LiAgBi2I8 in C2/m was studied in PET-MAD-S 1.6+D3(BJ) (machine-learned potential) (remark: doubtful: the cell and its end members may not have kept one structure), where its ΔH_mix relative to AgBiI4 (Imma) and LiBiI4 (Imma) equals -1.977 meV atom⁻¹.